Calculated properties

Within PBE+D3(BJ), a two-dimensional structure of B2S2Te (two layers, turned 180°, S over S) is found to have a D(E) averaged from about 0.2 eV below to about 0.2 eV above EF of 0.290 states/eV per atom and an interlayer binding energy Eb of the two sheets of 0.310 J m⁻².

Within revPBE+D3, ordered In0.5Al0.25Ga0.25P0.25As0.75 [No. 160] (2 + 2 superlattice) (remark: doubtful: so small a gap may close between the k-points) is found to have a computed band gap of 0.07 eV.